## PtAg₂Cu₃ in P2/m
SevenNet-l3i5 (machine-learned potential) results
lowest optical phonon frequency at Γ (imaginary shown as negative): 49.59 cm⁻¹

## NbRh in P4/mmm, +3.6% shear strain between [100] and [001]
r²SCAN results
remark: without LO-TO splitting
highest optical phonon frequency at Γ: 222 cm⁻¹